Computed values

- reaction CF* → C* + F* on Ru(0001) precovered with 3.9 CN per nm², surface cell area 1.02 nm²: rev-vdW-DF2 (remark: this method missed its lab check on clean surfaces' barriers) energy barrier for the surface reaction from the adsorbed initial state 1.19 eV, activation energy of the reverse reaction from the separately adsorbed products 1.05 eV, change in apparent activation energy relative to the clean surface, both measured from the gas phase 0.50 eV
- amorphous Ta2O5 with 4.7 OH per nm², surface O atom (bonded to H and 3 Ta; 2.5 Å below the adsorbate-free surface's top heavy atom) beside intact adsorbed pyridine, coverage 0.79 per nm²: PBEsol ΔSCF on r2SCAN+rVV10 geometries (remark: its lab check passed, but had no case like this; one small patch, and a learned potential made the glass; the surface is metastable, as it has a lower form) EB(O 1s) (adsorbate-free surface E_vac = 0, calibrated to one experimental line) 536.89 eV, O 1s BE shift from the substrate signal 1.55 eV
- otherwise H-covered Si(001)-2×1, reaction GeH3SiH3(g) → GeH2SiH3* + H* (dissociative adsorption) at neighbouring atoms of two dimers in one row (bare Si and bare Si), 2.36 nm² cell: transition-state theory on r2SCAN+rVV10 (remark: this method missed its lab check on barriers) common logarithm of the barrier-crossing frequency per free site, in s⁻¹, from the gas at 1 Torr and 400 °C 3.7, common logarithm of the barrier-crossing frequency per free site, in s⁻¹, from the gas at 1 Torr and 600 °C 3.2, common logarithm of the barrier-crossing frequency per free site, in s⁻¹, from the gas at 1 Torr and 800 °C 2.9, common logarithm of the barrier-crossing frequency per free site, in s⁻¹, from the gas at 1 Torr and 1000 °C 2.8, lg(k/s⁻¹), adsorbed state → TS, at 400 °C 12.1, lg(k/s⁻¹), adsorbed state → TS, at 600 °C 12.1
- the gas-phase ligand exchange Al(CH3CH(CH3)O)(CH3)2 + Ga(CH3)3 → Al(CH3)3 + Ga(CH3CH(CH3)O)(CH3)2: collision-limit rate theory on r2SCAN-D4//ωB97X-D3(BJ) (remark: not checked against measurements; no saddle was found, and the real rate may be far lower) upper-bound log₁₀[k∞(100 °C)/(cm³ molec⁻¹ s⁻¹)] -17.5, upper-bound log₁₀[k∞(200 °C)/(cm³ molec⁻¹ s⁻¹)] -15.9, upper-bound log₁₀[k∞(300 °C)/(cm³ molec⁻¹ s⁻¹)] -14.8, upper-bound log₁₀[k∞(400 °C)/(cm³ molec⁻¹ s⁻¹)] -14.0
- SiH2CH3 adsorbed on the N(CH3)2-precovered Si-terminated Mo3Si(110) surface (3.7 N(CH3)2/nm²), surface cell area 1.35 nm²: optB88-vdW//rev-vdW-DF2 (remark: the same calculation in rev-vdW-DF2 missed its lab check on clean surfaces; the layer rearranges into a higher form than its reference, and a lower one may exist; the search may have missed a lower arrangement of the layer) formation energy w.r.t. CH4(g) + SiH4(g) + H2(g) -0.65 eV, change in E_ads with respect to the pristine surface (positive = less strongly bound) 0.25 eV
- reaction NiCp(NO)* → Ni(cyclo[CCHCHCHCH])(NO)* + H* on Ni-terminated δ-Ni2Si(100) (axes b < a < c): r2SCAN+rVV10//rev-vdW-DF2 (remark: the same calculation in rev-vdW-DF2 missed its lab check; an adsorbate's ring lies on the surface, and has nearly left its metal) energy barrier for the surface reaction from the adsorbed initial state 1.05 eV
- polar orthorhombic (Pca21) HfO2 with Nd on 6.25% of the cation sites and compensating vacancies on 1.56% of the O sites, clamped to the polar phase's (111) plane at +2% biaxial strain, in its own lowest orientation, one quasi-random Hf30Nd2O63 cell: DFT (PBEsol) (remark: not checked against measurements) min(apc, bpc, cpc) 5.086 Å, second-longest pseudocubic lattice parameter 5.112 Å, max(apc, bpc, cpc) 5.296 Å
- Pca2_1 ZrO2 (011) slab in vacuum (6 cation layers), c as the polar axis, unpassivated: HSE06 on r2SCAN+rVV10 geometries (remark: not checked against measurements) E_rel of the parent crystal (reference: bulk monoclinic P21/c) 62.7 meV per cation
- alpha-alumina (R-3c, #167), (Si(Al) + Ca(Al)) complex, charge -1, spin 1/2, about C1 symmetry, nucleus: O with 3 Al at 1.79 to 1.91 Å, 2.3 Å from the atom with the most spin: r2SCAN on HSE06 geometries (remark: this charge is never the stable one; in a test radical the isotropic part was over 25% off the all-electron value) ¹⁷O hyperfine coupling (Axx + Ayy + Azz)/3 -92.7 MHz, electron–nuclear dipolar coupling constant T for ¹⁷O (A∥ = A_iso + 2T) -10.6 MHz
- a-HfO2 on a-In2O3, In atom (bonded to 5 O at 2.08 to 2.18 Å; 2.5 Å from the defect's centre; 1.3 Å into the amorphous In2O3 from the interface) at an O vacancy with 2 N in place of 2 O beside it (charge +6; 1.3 Å into the amorphous In2O3 from the interface) in a stack: r2SCAN ΔSCF on HSE06 geometries (remark: atoms' shifts narrowly missed their lab check; one small model of the interface; includes a wider rearrangement of the stack; an unsure alignment; atoms move off their sites) ΔEB(In 3d) relative to the same atom in the defect-free system 0.55 eV
- TS3 (aqueous Si–Ge cleavage by HF2⁻, SiF3-Ge(SiH3)3 cluster model of SiGe), 3 further explicit waters, etchant at 1 mol/L, associative path; at this point: Si-Ge breaks: B3LYP-D4/C-PCM d(Si–Ge) for the bond to the leaving group 3.399 Å, unsigned wavenumber of the imaginary mode 74 cm-1
- Si3H8* on C6H6-precovered Si-terminated t-MoSi2(112) (1.8 C6H6 per nm²), surface cell area 1.65 nm²: RPBE//rev-vdW-DF2 (remark: the same calculation in rev-vdW-DF2 missed its lab check on clean surfaces) adsorption energy ΔE_ads (exothermic negative) 0.38 eV